Computed values

When F on O's site in amorphous In-Ga-Zn oxide (In:Ga:Zn = 1:3:6) (at an O site originally bonded to Zn at 1.93 Å, Zn at 1.98 Å, Zn at 2.00 Å, Zn at 2.11 Å) is calculated with HSE06 (relaxed in HSE06) (remark: a learned potential made the glass; not checked against measurements; one site in one model), the Fermi level, counted upwards from the conduction band minimum, at which the ion takes two electrons and parts into a neutral O vacancy and a distant ion (charge +1) is 0.47 eV.
When a substitutional fluorine impurity (F_O) in an amorphous oxide of In and Ga in the atomic ratio 1:2 (at the oxygen site bound to gallium at 1.89 and 2.10 Å and to indium at 2.21 and 2.24 Å prior to defect formation) is calculated with DD-PBE0 (remark: a learned potential made the glass; not checked against measurements; one site in one model; may include the glass's own relaxation), the Fermi level, counted upwards from the conduction band minimum, at which the ion takes two electrons and parts into a neutral O vacancy and a distant ion (charge +1) is 0.10 eV.
We ran HSE on the chlorine-on-oxygen substitutional defect in amorphous indium-gallium-zinc oxide (In:Ga:Zn molar ratio of 1:1:2) (O site, original bond lengths Zn–O 1.98 Å, In–O 2.11 Å, Zn–O 2.13 Å, In–O 2.21 Å) (remark: a learned potential made the glass; not checked against measurements; one site in one model; includes a lasting rearrangement of the glass) and found that its Fermi level, counted upwards from the conduction band minimum, at which the ion takes two electrons and parts into a neutral O vacancy and a distant ion (charge +1) is 0.50 eV.
When the fluorine-on-oxygen substitutional defect in amorphous indium-gallium-zinc oxide (In:Ga:Zn molar ratio of 2:3:1) (O site originally coordinated by two Ga at 1.86 and 1.87 Å and one In at 2.30 Å) is calculated with HSE (remark: a learned potential made the glass; not checked against measurements; one site in one model; includes a lasting rearrangement of the glass), the Fermi level, counted upwards from the conduction band minimum, at which the ion takes two electrons and parts into a neutral O vacancy and a distant ion (charge +1) is 0.63 eV.
When amorphous Ga2O3 with one O atom replaced by F (O site, first coordination shell in the undefected structure: 3 Ga at 1.85, 1.85, 1.96 Å) is calculated with HISS (remark: a learned potential made the glass; not checked against measurements; one site in one model), the Fermi level, counted upwards from the conduction band minimum, at which the ion takes two electrons and parts into a neutral O vacancy and a distant ion (charge +1) is -0.37 eV.
We ran r²SCAN on a substitutional fluorine impurity (F_O) in an amorphous oxide of Ga and Zn in the atomic ratio 2:1 (at the oxygen site bound to gallium at 1.85 and 2.03 Å and to zinc at 2.12 and 2.15 Å prior to defect formation) (remark: a learned potential made the glass; not checked against measurements; one site in one model) and found that its Fermi level, counted upwards from the conduction band minimum, at which the ion takes two electrons and parts into a neutral O vacancy and a distant ion (charge +1) is 0.59 eV.
When the fluorine-on-oxygen substitutional defect in amorphous indium-gallium-zinc oxide (In:Ga:Zn molar ratio of 3:1:1) (O site, first coordination shell in the undefected structure: 3 In at 2.03, 2.06, 2.09 Å) is calculated with HSE (remark: a learned potential made the glass; not checked against measurements; one site in one model), the Fermi level, counted upwards from the conduction band minimum, at which the ion takes two electrons and parts into a neutral O vacancy and a distant ion (charge +1) is 0.72 eV.
We ran HSE on a substitutional chlorine impurity (Cl_O) in an amorphous oxide of In and Zn in the atomic ratio 1:5 (averaged over sites) (remark: a learned potential made the glass; not checked against measurements; the sites that gave a value needn't be typical; some of the neutral vacancies are shallow in r2SCAN, and may ionise in a larger cell) and found that its Fermi level, counted upwards from the conduction band minimum, at which the ion takes two electrons and parts into a neutral O vacancy and a distant ion (charge +1) is 0.87 eV.
We ran HISS on F on O's site in amorphous In-Ga-Zn oxide (In:Ga:Zn = 5:1:6) (at an O site originally bonded to Ga at 1.84 Å, In at 2.06 Å, In at 2.16 Å) (remark: a learned potential made the glass; not checked against measurements; one site in one model; includes a lasting rearrangement of the glass) and found that its Fermi level, counted upwards from the conduction band minimum, at which the ion takes two electrons and parts into a neutral O vacancy and a distant ion (charge +1) is -0.01 eV.
When a substitutional chlorine impurity (Cl_O) in an amorphous oxide of Ga and Zn in the atomic ratio 1:1 (on O site, pre-defect bond distances to Ga/Zn/Zn = 1.79/1.90/1.95 Å) is calculated with DD-PBE0 (remark: a learned potential made the glass; not checked against measurements; one site in one model), the Fermi level, counted upwards from the conduction band minimum, at which the ion takes two electrons and parts into a neutral O vacancy and a distant ion (charge +1) is -0.85 eV.
We ran HSE on the fluorine-on-oxygen substitutional defect in amorphous indium-gallium-zinc oxide (In:Ga:Zn molar ratio of 2:1:2) (on O site, pre-defect bond distances to Zn/In/In = 1.97/2.04/2.09 Å) (remark: a learned potential made the glass; not checked against measurements; one site in one model) and found that its Fermi level, counted upwards from the conduction band minimum, at which the ion takes two electrons and parts into a neutral O vacancy and a distant ion (charge +1) is 0.92 eV.
We ran HSE on the chlorine-on-oxygen substitutional defect in amorphous indium-gallium-zinc oxide (In:Ga:Zn molar ratio of 4:1:1) (on a fourfold-coordinated O site with In neighbors at 2.12, 2.15, 2.17 and 2.20 Å in the defect-free host) (remark: a learned potential made the glass; not checked against measurements; one site in one model; includes a lasting rearrangement of the glass) and found that its Fermi level, counted upwards from the conduction band minimum, at which the ion takes two electrons and parts into a neutral O vacancy and a distant ion (charge +1) is 0.98 eV.
When a substitutional fluorine impurity (F_O) in an amorphous oxide of Ga and Zn in the atomic ratio 1:2 (O site originally coordinated by two Ga at 1.86 and 1.88 Å and one Zn at 1.96 Å) is calculated with r²SCAN (remark: a learned potential made the glass; not checked against measurements; one site in one model), the Fermi level, counted upwards from the conduction band minimum, at which the ion takes two electrons and parts into a neutral O vacancy and a distant ion (charge +1) is 0.44 eV.
We ran HISS on the fluorine-on-oxygen substitutional defect in amorphous indium-gallium-zinc oxide (In:Ga:Zn molar ratio of 4:2:3) (oxygen position formerly bound to gallium (1.83 Å), zinc (2.03 Å) and indium (2.18 Å)) (remark: a learned potential made the glass; not checked against measurements; one site in one model) and found that its Fermi level, counted upwards from the conduction band minimum, at which the ion takes two electrons and parts into a neutral O vacancy and a distant ion (charge +1) is 0.57 eV.
When F on O's site in amorphous In-Ga-Zn oxide (In:Ga:Zn = 3:2:1) (at an O site originally bonded to In at 2.08 Å, In at 2.13 Å, In at 2.27 Å) is calculated with r²SCAN (remark: a learned potential made the glass; not checked against measurements; one site in one model), the Fermi level, counted upwards from the conduction band minimum, at which the ion takes two electrons and parts into a neutral O vacancy and a distant ion (charge +1) is 0.82 eV.
When Cl on O's site in amorphous InGaZnO4 (cooled at 3 K/ps) (at an O site originally bonded to Ga at 1.88 Å, Zn at 2.02 Å, Zn at 2.10 Å, In at 2.29 Å) is calculated with HISS (remark: a learned potential made the glass; not checked against measurements; one site in one model; includes a lasting rearrangement of the glass), the Fermi level, counted upwards from the conduction band minimum, at which the ion takes two electrons and parts into a neutral O vacancy and a distant ion (charge +1) is 0.34 eV.